DFT results

## adsorbate-free β-Si₃N₄(0001), surface N atom (bonded to 2 Si, and to S of the adsorbate; 0.2 Å below the adsorbate-free surface's top heavy atom) beside reacted EtSH (split into C2H5S (on N and Si) and H (on Si)), adsorbate coverage of 0.67 per nm²
r2SCAN ΔSCF on r2SCAN+rVV10 geometries results
remark: its lab check passed, but had no case like this; the surface is metastable, as it has a lower form; other products may be lower
core-level N 1s binding energy (from the vacuum level of the adsorbate-free surface, calibrated to one measured line): 404.28 eV
core-level N 1s binding-energy shift (relative to the substrate's own line): 1.64 eV
initial-state part of the N 1s shift (relative to the substrate's own line): 1.64 eV
final-state (screening) part of the N 1s shift (relative to the substrate's own line): 0.00 eV

## (101)-oriented α-cristobalite SiO₂ with a single-silanol surface concentration of 4.9 × 10¹⁴ cm⁻², N atom (in C4H14N3Zr; bonded to 2 H and Zr; accepting an H bond from O) of the adsorbed product of the step O-Zr(NMe2)3* + NH3 → O-Zr(NH2)(NMe2)2* + HNMe2 (earlier: Zr(NMe2)4 binds at O-H and loses NMe2 as HNMe2), adsorbate coverage of 0.61 per nm²
PBEsol ΔSCF on r2SCAN+rVV10 geometries results
remark: its lab check passed, but had no case like this; the product may have lower forms
core-level N 1s binding energy (from the vacuum level of the adsorbate-free surface, calibrated to one measured line): 403.36 eV